{"compound": "tetragonal Mo6W", "space_group": "No. 139", "method": "PET-MAD-S 1.6 (machine-learned potential)", "arithmetic mean of the Voigt and Reuss shear moduli [GPa]": 102.6, "VRH Young's modulus [GPa]": 259.9, "second-order elastic constant C11 [GPa]": 324.8, "second-order elastic constant C12 [GPa]": 116.3, "second-order elastic constant C13 [GPa]": 115.9, "second-order elastic constant C33 [GPa]": 324.6}
{"compound": "TiFeH", "space_group": "Pmma", "method": "PET-OMat-S (machine-learned potential)", "arithmetic mean of the Voigt and Reuss shear moduli [GPa]": 68.24, "VRH Young's modulus [GPa]": 179.7, "Poisson's ratio (Hill)": 0.317, "isotropic aggregate V_P [km/s]": 6.429, "transverse elastic wave velocity in the polycrystal [km/s]": 3.330, "θ_D from the mean sound velocity [K]": 525.5}
{"compound": "cubic AlMoTiW", "space_group": "No. 216", "method": "EAM (force field)", "arithmetic mean of the Voigt and Reuss shear moduli [GPa]": 55.73, "VRH Young's modulus [GPa]": 149.9, "second-order elastic constant C11 [GPa]": 207.5, "second-order elastic constant C12 [GPa]": 137.2, "second-order elastic constant C44 [GPa]": 75.94, "Poisson's ratio (Hill)": 0.344}
{"compound": "orthorhombic CuMnPd6Pt8", "space_group": "No. 65", "method": "PET-OMat-S (machine-learned potential)", "arithmetic mean of the Voigt and Reuss shear moduli [GPa]": 57.65, "VRH Young's modulus [GPa]": 156.7, "highest phonon frequency at q = 0 for the cell used in the calculation [cm^-1]": 218.3, "alloy formation enthalpy from the I4/mmm parent compounds MnPt4Pd3 and CuPt4Pd3 [meV per atom]": 0.753, "Poisson's ratio (Hill)": 0.359, "isotropic aggregate V_P [km/s]": 4.055}
{"compound": "monoclinic ordered Na0.25Li0.75O", "space_group": "No. 12", "method": "SevenNet-l3i5 (machine-learned potential)", "arithmetic mean of the Voigt and Reuss shear moduli [GPa]": 27.02, "VRH Young's modulus [GPa]": 68.11, "highest phonon frequency at q = 0 for the cell used in the calculation [cm^-1]": 862.6, "alloy formation enthalpy from the P63/mmc parent compounds LiO and NaO [meV per atom]": 46.63, "Poisson's ratio (Hill)": 0.261, "isotropic aggregate V_P [km/s]": 6.182}
{"compound": "orthorhombic HfSi2TaW2", "space_group": "No. 42", "method": "PET-MAD-S 1.6 (machine-learned potential)", "arithmetic mean of the Voigt and Reuss shear moduli [GPa]": 117.3, "VRH Young's modulus [GPa]": 295.6, "Poisson's ratio (Hill)": 0.260}
{"compound": "monoclinic Ca2HfO6Pb", "space_group": "No. 14", "method": "MACE-MPA-0 (machine-learned potential)", "arithmetic mean of the Voigt and Reuss shear moduli [GPa]": 71.51, "VRH Young's modulus [GPa]": 183.9, "Poisson's ratio (Hill)": 0.286, "isotropic aggregate V_P [km/s]": 5.878, "transverse elastic wave velocity in the polycrystal [km/s]": 3.217, "θ_D from the mean sound velocity [K]": 448.5}
{"compound": "rhombohedral C4Hf2TiW", "space_group": "No. 160", "method": "PET-OMat-S (machine-learned potential)", "arithmetic mean of the Voigt and Reuss shear moduli [GPa]": 184.3, "VRH Young's modulus [GPa]": 448.6, "second-order elastic constant C11 [GPa]": 504.4, "second-order elastic constant C12 [GPa]": 137.6, "second-order elastic constant C13 [GPa]": 153.3, "second-order elastic constant C33 [GPa]": 480.9}
{"compound": "Hf3Ti5Zn2", "space_group": "Amm2", "method": "PET-MAD-S 1.6 (machine-learned potential)", "arithmetic mean of the Voigt and Reuss shear moduli [GPa]": 30.60, "VRH Young's modulus [GPa]": 83.09, "highest phonon frequency at q = 0 for the cell used in the calculation [cm^-1]": 226.9, "alloy formation enthalpy from the I4/mmm parent compounds Ti4Zn and Hf4Zn [meV per atom]": 33.24, "Poisson's ratio (Hill)": 0.358, "isotropic aggregate V_P [km/s]": 4.089}
{"compound": "Cs2PbGe2Te4", "space_group": "C2/m", "method": "SevenNet-l3i5 (machine-learned potential)", "arithmetic mean of the Voigt and Reuss shear moduli [GPa]": 5.90, "VRH Young's modulus [GPa]": 16.01, "highest phonon frequency at q = 0 for the cell used in the calculation [cm^-1]": 159.6, "Poisson's ratio (Hill)": 0.356, "isotropic aggregate V_P [km/s]": 2.213, "transverse elastic wave velocity in the polycrystal [km/s]": 1.045}
{"compound": "orthorhombic HfMo3Si3V2", "space_group": "No. 38", "method": "MACE-MPA-0 (machine-learned potential)", "arithmetic mean of the Voigt and Reuss shear moduli [GPa]": 93.02, "VRH Young's modulus [GPa]": 242.9, "highest phonon frequency at q = 0 for the cell used in the calculation [cm^-1]": 442.9, "alloy formation enthalpy from the P-62m parent compounds HfMoSi and VMoSi [meV per atom]": 17.59, "Poisson's ratio (Hill)": 0.305, "isotropic aggregate V_P [km/s]": 6.424}
{"compound": "monoclinic Bi3Cd2SbSr4", "space_group": "No. 8", "method": "MACE-MPA-0 (machine-learned potential)", "arithmetic mean of the Voigt and Reuss shear moduli [GPa]": 14.32, "VRH Young's modulus [GPa]": 36.23, "highest phonon frequency at q = 0 for the cell used in the calculation [cm^-1]": 134.4, "alloy formation enthalpy from the Cmc21 parent compounds Sr2CdSb2 and Sr2CdBi2 [meV per atom]": -0.642, "Poisson's ratio (Hill)": 0.265, "isotropic aggregate V_P [km/s]": 2.666}